DFT results

Task: estimate the DFT-r2SCAN result for monoclinic Cr$_3$Gd$_2$O$_{12}$ (C2/c) (remark: the magnetic order is undecided).
Answer: maximum local magnetic moment 6.88 Bohr magnetons, magnetisation μ$_{0M}$ 0.00 T and lowest energy among non-FM spin configurations, referenced to FM 0.0 meV per magnetic atom

Task: estimate the DFT-r2SCAN result for rhombohedral Nb$_4$Cu$_3$O$_{11}$ (R$\bar{3}$c) (remark: the magnetic order is undecided).
Answer: maximum local magnetic moment 0.20 Bohr magnetons, magnetisation μ$_{0M}$ 0.05 T, magnitude of the spin polarisation of the Fermi-level density of states 51 % and lowest energy among non-FM spin configurations, referenced to FM 2 meV per magnetic atom